Computed values

crystal  symmetry  theory  bulk modulus [GPa]  expt.
Tm  Fm-3m  r2SCAN  41  Tm (hcp, P63/mmc): bulk modulus 44.5 GPa (300 K)
hexagonal Ga3InSe4  P63mc  r²SCAN+rVV10  31  -
trigonal Sb2Se6Sn3  P-3  r²SCAN+rVV10  33  -
Mg4HfTa3N8  R-3m  r2SCAN  225  -
hexagonal As2PdTi6  P-62m  r2SCAN  146  -
cubic F6KRb2Rh  Fm-3m  r2SCAN  43  -
orthorhombic B4Mn3Mo3  Amm2  r2SCAN  250  -
Sc4PtCu2Al  R-3m  r2SCAN  102  -
monoclinic Ag2SiTe3  Cc  r²SCAN+rVV10  38  -
tetragonal Cd4HgO5  I4/m  r2SCAN  146  -
orthorhombic La4Te3Zn  Cmmm  r²SCAN+rVV10  56  -
tetragonal Ni9Sn2Zn  P4/mmm  r2SCAN  188  -
tetragonal B2Nb2Ti  P4/mbm  r2SCAN  228  -
hexagonal CdMo3O12Th  P63/m  r2SCAN  37  -
orthorhombic AgCu2F5  Cmcm  r2SCAN  60  -
trigonal FeIrO6Zn  P-31c  r²SCAN+U  137  -
CrSn2  Fddd  r2SCAN  56  -
Sr3Sc2O5Se  P4/mmm  r2SCAN  91  -
Ti4AlAsN2  P-6m2  r2SCAN  172  -
monoclinic K2Mg2O6Te  C2/m  r2SCAN  82  -
monoclinic CuF2O  C2/m  r²SCAN+rVV10  29  -
BaCaAuN  Cmcm  r2SCAN  49  -
monoclinic Co2InLa8  C2/m  r2SCAN  33  -
YCuAl11  C2/m  r2SCAN  90  -
triclinic Ag(C6H6N4)(PF6)  P-1  r²SCAN+rVV10  26  -
tetragonal CoTi2Zn  P4/mmm  r2SCAN  137  -
åkermanite-type Ba2Ge2MnO7  -  r²SCAN+U  78  -
cubic HfLa7  Fm-3m  r2SCAN  28  -
tetragonal HfRu3Ti2  P4/mmm  r2SCAN  221  -
YVF5  C2/c  r²SCAN+U  94  -
SrAgGe3  I4mm  r2SCAN  64  -
double perovskite IrLiO6Sm2  -  r2SCAN  132  -